1. CuBC4N4 [#215], under biaxial strain of -2% in the (110) plane: GGA-PBEsol elastic strain energy 1.968 meV per atom, mean biaxial stress (tension positive) -0.881 GPa